DFT results

Q: What does optB88-vdW//rev-vdW-DF2 give for *Ta(C<sub>2</sub>H<sub>5</sub>)(CH<sub>3</sub>)<sub>3</sub>Cl → *Ta(CH<sub>3</sub>)<sub>3</sub>Cl + *C<sub>2</sub>H<sub>5</sub> on the Al-terminated (110) facet of Al<sub>3</sub>Ta (remark: this method puts whole depositions too far uphill)?
A: The reaction energy (each species adsorbed separately) is -0.91 eV.

Q: What does r2SCAN+rVV10 give for the etch step F2(g) → F (on a further H) + F (on a further N), with the surface's N-H parted, which frees HF (the first reaction of F2 near the Si-N back bond of (*N)SiF3; once the site has reacted with 2 HF) on a-Si<sub>3</sub>N<sub>4</sub> slab carrying 4.3 F and 4.3 NH per nm² of surface (at a site with one Si that starts bonded to F at 1.57, F at 1.58, F at 1.58 and N at 1.67 Å, 1.16 nm² cell) (remark: not checked against measurements; its edge-sharing tetrahedra may be unusually reactive; one patch of a glass that a learned potential made; one site of one small amorphous model; the surface is metastable, as it has a lower form)?
A: The reaction energy (from the separated reactants to the product) is -1.56 eV.

Task: estimate the r2SCAN+rVV10//rev-vdW-DF2 result for the reaction AlH(dmap)* → Al(dmap)* + H* on Al-terminated θ-CuAl2(001) (dmap: 1-dimethylamino-2-propoxide) (remark: this method puts whole depositions too far uphill).
Answer: reaction energy (each species adsorbed separately) 0.52 eV

Task: estimate the optB88-vdW//rev-vdW-DF2 result for the reaction SiN* → N* + Si* on Al-terminated Al3Ti(110) (remark: not checked against measurements).
Answer: reaction energy (each species adsorbed separately) 0.03 eV

Q: What does HSE06-D3(BJ)//r2SCAN+rVV10 with a ωB97M-V cluster correction give for the reaction SiH2(g) → SiH2* (addition to dangling bonds; the Si atom bridges the two sites) at the two atoms of one dimer (bare Si and bare Si) on Si(001)-(2×1):Cl surface, apart from the reacting sites (cell cross-section 2.36 nm² parallel to the surface) (remark: not checked against measurements; a structure isn't fully relaxed)?
A: The reaction energy (from the separated reactants to the product) is -3.57 eV.

Task: estimate the r2SCAN+rVV10//rev-vdW-DF2 result for the elementary step SiCl<sub>3</sub>I* + * → SiCl<sub>3</sub>* + I* on CoSi<sub>2</sub>(111) with Si termination (remark: not checked against measurements).
Answer: reaction energy (each species adsorbed separately) -1.58 eV

Task: estimate the r2SCAN+rVV10//rev-vdW-DF2 result for the reaction SiBrCl3* → SiBrCl2* + Cl* on Si-terminated TaSi2(10-12) (remark: not checked against measurements).
Answer: reaction energy (each species adsorbed separately) -1.14 eV

Q: What does rev-vdW-DF2 give for H transfer from adsorbed SiHCl<sub>2</sub> to the Mo/Si-terminated tetragonal MoSi<sub>2</sub>(110) surface to give SiCl<sub>2</sub>* and H* (remark: not checked against measurements)?
A: The reaction energy (each species adsorbed separately) is 0.25 eV.

Q: What does rev-vdW-DF2 give for the elementary step IrCl(CO)<sub>2</sub>* + * → IrCl(CO)* + CO* on Ir(111) (remark: this method puts whole depositions too far uphill)?
A: The reaction energy (each species adsorbed separately) is -0.39 eV.

Task: estimate the RPBE//rev-vdW-DF2 result for the reaction Ru(CH3)Cp(CO)* → Ru(CH3)(CO)* + (Cp)* on Ru(0001) (remark: this method puts whole depositions too far uphill).
Answer: reaction energy (each species adsorbed separately) -0.58 eV

Task: estimate the rev-vdW-DF2 result for the reaction SiH2N(CH3)2* → N(CH3)2* + SiH2* on Si-terminated NbSi2(10-12) (remark: not checked against measurements).
Answer: reaction energy (each species adsorbed separately) -0.23 eV

Q: What does ωB97M-V//r2SCAN+rVV10 give for the reaction BuSH → SBu* + H* (by S-H scission, opening one of the surface's Si-O bonds; BuSH = butanethiol) on α-cristobalite SiO2(101) with 4.9 single silanols per nm² (1.63 nm² cell) (remark: not checked against measurements)?
A: The reaction energy (from the separated reactants to the adsorbed products) is 1.01 eV.

Task: estimate the r2SCAN+rVV10 result for the reaction Ge-H* + SiH3Me → Ge-SiH2Me* + H2 (SiH3Me = methylsilane) on Ge(100)-(2×1), with one H on each dimer atom (1.28 nm² cell) (remark: not checked against measurements; other bonds change too).
Answer: reaction energy (from the separated reactants to the adsorbed products) -0.39 eV, reaction energy (from the separated reactants to the separated products) -0.34 eV and desorption energy of the gaseous product 0.05 eV

Task: estimate the rev-vdW-DF2 result for the reaction CHCHC(CHC)CHCH* → CHCHC(CHC)CHC* + H* on Co(0001) (remark: not checked against measurements).
Answer: reaction energy (each species adsorbed separately) -0.01 eV

Q: What does rev-vdW-DF2 give for the reaction Ru(CO)<sub>2</sub>* → Ru(CO)* + CO* on Ru/Si-terminated CsCl-type RuSi(110) (remark: this method puts whole depositions too far uphill)?
A: The reaction energy (each species adsorbed separately) is 0.44 eV.

Task: estimate the rev-vdW-DF2 result for CH<sub>2</sub>CC(ads) → CHCC(ads) + H(ads) on CoSi(100) with mixed Co/Si termination (remark: not checked against measurements).
Answer: reaction energy (each species adsorbed separately) 0.18 eV